{"formula": "β-Si3N4", "sg": "P63/m, hexagonal", "case": "interstitial Na atom, charge +1, no free-carrier scattering, 1e20 defects/cm³", "xc": "HSE06 (partly with r2SCAN force constants) + T-matrix and Boltzmann transport", "remark": "the same calculation in r2SCAN missed its lab check on dopants that give free carriers; the defect's scattering is probably a little low; this method makes the pure crystal's conductivity far too high; rough, as an atom is too loosely held to be harmonic", "mean phonon relaxation rate due to defect scattering at 2 THz [ns⁻¹]": 0.86, "mean phonon relaxation rate due to defect scattering at 3 THz [ns⁻¹]": 13, "mean phonon relaxation rate due to defect scattering at 4 THz [ns⁻¹]": 8.9, "mean phonon relaxation rate due to defect scattering at 6 THz [ns⁻¹]": 28, "mean phonon relaxation rate due to defect scattering at 8 THz [ns⁻¹]": 81, "mean phonon relaxation rate due to defect scattering at 12 THz [ns⁻¹]": 35}
{"formula": "wurtzite GaN", "case": "interstitial Na atom, charge +1, no free-carrier scattering, 1e20 defects/cm³", "xc": "HSE06 (partly with r2SCAN force constants) + T-matrix and Boltzmann transport", "remark": "the same calculation in r2SCAN missed its lab check on dopants that give free carriers; the defect's scattering is probably a little low", "mean phonon relaxation rate due to defect scattering at 1 THz [ns⁻¹]": 0.034, "mean phonon relaxation rate due to defect scattering at 1.5 THz [ns⁻¹]": 0.18, "mean phonon relaxation rate due to defect scattering at 2 THz [ns⁻¹]": 0.60, "mean phonon relaxation rate due to defect scattering at 3 THz [ns⁻¹]": 3.8, "mean phonon relaxation rate due to defect scattering at 4 THz [ns⁻¹]": 42, "mean phonon relaxation rate due to defect scattering at 6 THz [ns⁻¹]": 92}
{"formula": "ZnInGaO4", "sg": "R3m, rhombohedral", "case": "O-site Si, ordered model, (1 Zn + 3 In)-coordinated O site, charge +4, Si relaxed off the site, like an interstitial beside a vacancy, no free-carrier scattering, 1e20 defects/cm³", "xc": "r2SCAN + T-matrix and Boltzmann transport", "remark": "this method missed its lab check on dopants that give free carriers; the defect's scattering is probably a little low; the real, disordered material conducts heat much less well; rough, as an atom is too loosely held to be harmonic", "mean phonon relaxation rate due to defect scattering at 0.5 THz [ns⁻¹]": 0.55, "mean phonon relaxation rate due to defect scattering at 1 THz [ns⁻¹]": 20, "mean phonon relaxation rate due to defect scattering at 1.5 THz [ns⁻¹]": 140, "mean phonon relaxation rate due to defect scattering at 2 THz [ns⁻¹]": 250, "mean phonon relaxation rate due to defect scattering at 3 THz [ns⁻¹]": 140, "mean phonon relaxation rate due to defect scattering at 4 THz [ns⁻¹]": 180}
{"formula": "wurtzite ZnO", "sg": "P63mc, hexagonal", "case": "Zn-site Mn, neutral, 5 unpaired electrons, 1e20 defects/cm³", "xc": "HSE06 (partly with r2SCAN force constants) + T-matrix and Boltzmann transport", "remark": "the same calculation in r2SCAN missed its lab check; leaves out scattering by the defect's spin or reorientation", "mean phonon relaxation rate due to defect scattering at 1.5 THz [ns⁻¹]": 0.22, "mean phonon relaxation rate due to defect scattering at 2 THz [ns⁻¹]": 0.65, "mean phonon relaxation rate due to defect scattering at 3 THz [ns⁻¹]": 6.3, "mean phonon relaxation rate due to defect scattering at 4 THz [ns⁻¹]": 3.3}
{"formula": "argutite (GeO2)", "case": "oxygen monovacancy (V_O), neutral, 1e20 defects/cm³", "xc": "r2SCAN + T-matrix and Boltzmann transport", "remark": "this method missed its lab check; a lower structure may have been missed; this charge state may not be the stable one", "mean phonon relaxation rate due to defect scattering at 1.5 THz [ns⁻¹]": 1.4, "mean phonon relaxation rate due to defect scattering at 2 THz [ns⁻¹]": 6.1, "mean phonon relaxation rate due to defect scattering at 3 THz [ns⁻¹]": 140, "mean phonon relaxation rate due to defect scattering at 4 THz [ns⁻¹]": 92, "mean phonon relaxation rate due to defect scattering at 6 THz [ns⁻¹]": 65, "mean phonon relaxation rate due to defect scattering at 8 THz [ns⁻¹]": 59}
{"formula": "Ge-I", "case": "interstitial Pt atom, neutral, 1e20 defects/cm³", "xc": "r2SCAN + T-matrix and Boltzmann transport", "remark": "this method missed its lab check", "mean phonon relaxation rate due to defect scattering at 0.5 THz [ns⁻¹]": 0.14, "mean phonon relaxation rate due to defect scattering at 1 THz [ns⁻¹]": 27, "mean phonon relaxation rate due to defect scattering at 1.5 THz [ns⁻¹]": 68, "mean phonon relaxation rate due to defect scattering at 2 THz [ns⁻¹]": 47, "mean phonon relaxation rate due to defect scattering at 3 THz [ns⁻¹]": 86, "mean phonon relaxation rate due to defect scattering at 4 THz [ns⁻¹]": 44}
{"formula": "zinc-blende ZnSe", "sg": "F-43m", "case": "Ge on Zn's site, charge +2, no free-carrier scattering, 1e20 defects/cm³", "xc": "r2SCAN + T-matrix and Boltzmann transport", "remark": "this method missed its lab check on dopants that give free carriers; the defect's scattering is probably a little low; the change in the bonds probably reaches beyond the atoms calculated", "mean phonon relaxation rate due to defect scattering at 0.5 THz [ns⁻¹]": 0.019, "mean phonon relaxation rate due to defect scattering at 1 THz [ns⁻¹]": 0.34, "mean phonon relaxation rate due to defect scattering at 1.5 THz [ns⁻¹]": 5.7, "mean phonon relaxation rate due to defect scattering at 2 THz [ns⁻¹]": 58, "mean phonon relaxation rate due to defect scattering at 3 THz [ns⁻¹]": 37}
{"formula": "zinc-blende GaAs", "sg": "F-43m", "case": "interstitial Cr, charge +1, 5 unpaired electrons, no free-carrier scattering, 1e20 defects/cm³", "xc": "PBEsol (partly with r2SCAN force constants) + T-matrix and Boltzmann transport", "remark": "the same calculation in r2SCAN missed its lab check on dopants that give free carriers; the defect's scattering is probably a little low; leaves out scattering by the defect's spin or reorientation", "mean phonon relaxation rate due to defect scattering at 0.5 THz [ns⁻¹]": 0.039, "mean phonon relaxation rate due to defect scattering at 1 THz [ns⁻¹]": 1.3, "mean phonon relaxation rate due to defect scattering at 1.5 THz [ns⁻¹]": 47, "mean phonon relaxation rate due to defect scattering at 2 THz [ns⁻¹]": 71, "mean phonon relaxation rate due to defect scattering at 3 THz [ns⁻¹]": 50, "mean phonon relaxation rate due to defect scattering at 4 THz [ns⁻¹]": 74}
{"formula": "zincblende BP", "case": "P-site H, charge -1, 1 unpaired electron, H relaxed off the site, no free-carrier scattering, 1e20 defects/cm³", "xc": "r2SCAN + T-matrix and Boltzmann transport", "remark": "this method missed its lab check on dopants that give free carriers; leaves out scattering by the defect's spin or reorientation", "mean phonon relaxation rate due to defect scattering at 1.5 THz [ns⁻¹]": 0.23, "mean phonon relaxation rate due to defect scattering at 2 THz [ns⁻¹]": 0.75, "mean phonon relaxation rate due to defect scattering at 3 THz [ns⁻¹]": 4.1, "mean phonon relaxation rate due to defect scattering at 4 THz [ns⁻¹]": 15, "mean phonon relaxation rate due to defect scattering at 6 THz [ns⁻¹]": 96, "mean phonon relaxation rate due to defect scattering at 8 THz [ns⁻¹]": 140}
{"formula": "bixbyite In2O3", "sg": "Ia-3", "case": "Mn on In's site, C2-symmetric In site, charge +1, 3 unpaired electrons, no free-carrier scattering, 1e20 defects/cm³", "xc": "HSE06 (partly with r2SCAN force constants) + T-matrix and Boltzmann transport", "remark": "the same calculation in r2SCAN missed its lab check on dopants that give free carriers; the defect's scattering is probably a little low; leaves out scattering by the defect's spin or reorientation", "mean phonon relaxation rate due to defect scattering at 0.5 THz [ns⁻¹]": 0.015, "mean phonon relaxation rate due to defect scattering at 1 THz [ns⁻¹]": 0.26, "mean phonon relaxation rate due to defect scattering at 1.5 THz [ns⁻¹]": 1.3, "mean phonon relaxation rate due to defect scattering at 2 THz [ns⁻¹]": 4.5, "mean phonon relaxation rate due to defect scattering at 3 THz [ns⁻¹]": 42, "mean phonon relaxation rate due to defect scattering at 4 THz [ns⁻¹]": 56}
{"formula": "3C-SiC", "sg": "F-43m", "case": "Cl on C's site, charge +2, 1 unpaired electron, no free-carrier scattering, 1e20 defects/cm³", "xc": "r2SCAN + T-matrix and Boltzmann transport", "remark": "this method missed its lab check on dopants that give free carriers; the defect's scattering is probably a little low; leaves out scattering by the defect's spin or reorientation", "mean phonon relaxation rate due to defect scattering at 2 THz [ns⁻¹]": 0.23, "mean phonon relaxation rate due to defect scattering at 3 THz [ns⁻¹]": 1.6, "mean phonon relaxation rate due to defect scattering at 4 THz [ns⁻¹]": 8.8, "mean phonon relaxation rate due to defect scattering at 6 THz [ns⁻¹]": 320, "mean phonon relaxation rate due to defect scattering at 8 THz [ns⁻¹]": 140, "mean phonon relaxation rate due to defect scattering at 12 THz [ns⁻¹]": 97}
{"formula": "β-Ga2O3", "sg": "C2/m, monoclinic", "case": "Ga-site Cr, octahedral Ga site, charge +1, 2 unpaired electrons, no free-carrier scattering, 1e20 defects/cm³", "xc": "r2SCAN + T-matrix and Boltzmann transport", "remark": "this method missed its lab check on dopants that give free carriers; the defect's scattering is probably a little low; leaves out scattering by the defect's spin or reorientation; the change in the bonds probably reaches beyond the atoms calculated", "mean phonon relaxation rate due to defect scattering at 1.5 THz [ns⁻¹]": 2.2, "mean phonon relaxation rate due to defect scattering at 2 THz [ns⁻¹]": 9.9, "mean phonon relaxation rate due to defect scattering at 3 THz [ns⁻¹]": 43, "mean phonon relaxation rate due to defect scattering at 4 THz [ns⁻¹]": 38, "mean phonon relaxation rate due to defect scattering at 6 THz [ns⁻¹]": 45}
{"formula": "wurtzite AlN", "sg": "P63mc, hexagonal", "case": "interstitial Au atom, charge +1, no free-carrier scattering, 1e20 defects/cm³", "xc": "r2SCAN + T-matrix and Boltzmann transport", "remark": "this method missed its lab check on dopants that give free carriers; the defect's scattering is probably a little low; rough, as an atom is too loosely held to be harmonic", "mean phonon relaxation rate due to defect scattering at 2 THz [ns⁻¹]": 21, "mean phonon relaxation rate due to defect scattering at 3 THz [ns⁻¹]": 130, "mean phonon relaxation rate due to defect scattering at 4 THz [ns⁻¹]": 190, "mean phonon relaxation rate due to defect scattering at 6 THz [ns⁻¹]": 130, "mean phonon relaxation rate due to defect scattering at 8 THz [ns⁻¹]": 160, "mean phonon relaxation rate due to defect scattering at 12 THz [ns⁻¹]": 210}
{"formula": "cassiterite (SnO2)", "case": "interstitial Cu atom, charge +2, 1 unpaired electron, no free-carrier scattering, 1e20 defects/cm³", "xc": "r2SCAN + T-matrix and Boltzmann transport", "remark": "this method missed its lab check on dopants that give free carriers; the defect's scattering is probably a little low; leaves out scattering by the defect's spin or reorientation", "mean phonon relaxation rate due to defect scattering at 1.5 THz [ns⁻¹]": 3.8, "mean phonon relaxation rate due to defect scattering at 2 THz [ns⁻¹]": 15, "mean phonon relaxation rate due to defect scattering at 3 THz [ns⁻¹]": 83, "mean phonon relaxation rate due to defect scattering at 4 THz [ns⁻¹]": 96, "mean phonon relaxation rate due to defect scattering at 6 THz [ns⁻¹]": 130, "mean phonon relaxation rate due to defect scattering at 8 THz [ns⁻¹]": 110}
{"formula": "sphalerite ZnTe", "case": "Te-site Si, charge -2, no free-carrier scattering, 1e20 defects/cm³", "xc": "PBEsol (partly with r2SCAN force constants) + T-matrix and Boltzmann transport", "remark": "the same calculation in r2SCAN missed its lab check on dopants that give free carriers; the defect's scattering is probably a little low; the change in the bonds probably reaches beyond the atoms calculated", "mean phonon relaxation rate due to defect scattering at 0.5 THz [ns⁻¹]": 0.081, "mean phonon relaxation rate due to defect scattering at 1 THz [ns⁻¹]": 2.1, "mean phonon relaxation rate due to defect scattering at 1.5 THz [ns⁻¹]": 47, "mean phonon relaxation rate due to defect scattering at 2 THz [ns⁻¹]": 38}
{"formula": "zinc-blende InAs", "sg": "F-43m", "case": "La on In's site, neutral, 1e20 defects/cm³", "xc": "HSE06 (partly with r2SCAN force constants) + T-matrix and Boltzmann transport", "remark": "the same calculation in r2SCAN missed its lab check; from a small supercell, whose images affect the defect strongly", "mean phonon relaxation rate due to defect scattering at 0.5 THz [ns⁻¹]": 0.67, "mean phonon relaxation rate due to defect scattering at 1 THz [ns⁻¹]": 150, "mean phonon relaxation rate due to defect scattering at 1.5 THz [ns⁻¹]": 82, "mean phonon relaxation rate due to defect scattering at 2 THz [ns⁻¹]": 40}
{"formula": "BN", "sg": "F-43m, cubic", "case": "interstitial C atom, charge -1, 1 unpaired electron, no free-carrier scattering, 1e20 defects/cm³", "xc": "PBEsol (partly with r2SCAN force constants) + T-matrix and Boltzmann transport", "remark": "the same calculation in r2SCAN missed its lab check on dopants that give free carriers; the defect's scattering is probably a little low; leaves out scattering by the defect's spin or reorientation; from a small supercell, whose images affect the defect strongly", "mean phonon relaxation rate due to defect scattering at 3 THz [ns⁻¹]": 0.50, "mean phonon relaxation rate due to defect scattering at 4 THz [ns⁻¹]": 2.0, "mean phonon relaxation rate due to defect scattering at 6 THz [ns⁻¹]": 36, "mean phonon relaxation rate due to defect scattering at 8 THz [ns⁻¹]": 150, "mean phonon relaxation rate due to defect scattering at 12 THz [ns⁻¹]": 130, "mean phonon relaxation rate due to defect scattering at 16 THz [ns⁻¹]": 120}
{"formula": "C", "sg": "Fd-3m, cubic", "case": "Ni at a substitutional site, charge +2, no free-carrier scattering, 1e20 defects/cm³", "xc": "HSE06 (partly with r2SCAN force constants) + T-matrix and Boltzmann transport", "remark": "the same calculation in r2SCAN missed its lab check on dopants that give free carriers; from a small supercell, whose images affect the defect strongly", "mean phonon relaxation rate due to defect scattering at 4 THz [ns⁻¹]": 1.9, "mean phonon relaxation rate due to defect scattering at 6 THz [ns⁻¹]": 97, "mean phonon relaxation rate due to defect scattering at 8 THz [ns⁻¹]": 170, "mean phonon relaxation rate due to defect scattering at 12 THz [ns⁻¹]": 43, "mean phonon relaxation rate due to defect scattering at 16 THz [ns⁻¹]": 92, "mean phonon relaxation rate due to defect scattering at 24 THz [ns⁻¹]": 120}